According to HSE06, SrCaB5O9Cl·H2O [P1] has a calculated band gap of 7.15 eV.
According to HSE06, Cu₂Cr₃HfS₈ (copper chromium hafnium sulfide) [Pmna] has a calculated band gap of 0.00 eV.
At the GW (G0W0 from r2SCAN) level, Y₃BiO₃ (yttrium bismuth oxide) [C2/m] shows a calculated band gap of 1.04 eV.
At the r2SCAN level, the W-Mn-Ir compound WMn₄Ir [F4̄3m] shows a calculated band gap of 0.00 eV.
According to HSE06, Mn₂CrGeS₆ [R3] has a calculated band gap of 0.00 eV.
At the HSE06 level, Cs₂NiPuO₆ (cesium nickel plutonium oxide) [C2/m] shows a calculated band gap of 2.01 eV.
At the r2SCAN+rVV10 level, CuICl [P1̄] shows a calculated band gap of 0.61 eV.
At the HSE06 level, C₁₃H₁₄BClN₄O₄ [P1̄] shows a calculated band gap of 4.32 eV.
At the HSE06 level, BaEuGa4O8 [Imm2] shows a calculated band gap of 0.74 eV.
At the r2SCAN level, SrAuZn₂Ge (strontium gold zinc germanide) [I4mm] shows a calculated band gap of 0.00 eV.
At the GW (G0W0 from r2SCAN) level, CoCl₂·2H₂O [C2/m] shows a calculated band gap of 4.39 eV.
At the HSE06 level, LaPTe [Pnma] shows a calculated band gap of 0.00 eV.
According to HSE06, La₂MgPdO₆ (lanthanum magnesium palladium oxide) [P2₁/c] has a calculated band gap of 3.42 eV.
According to HSE06, La5Si3N9 [Cmce] has a calculated band gap of 2.92 eV.
At the r2SCAN+rVV10 level, C₆H₁₄F₄N₂O₂Zr [P1̄] shows a calculated band gap of 5.02 eV.
According to GW (G0W0 from r2SCAN), BaSn₂O₃ (barium tin oxide) [C2/c] has a calculated band gap of 2.29 eV.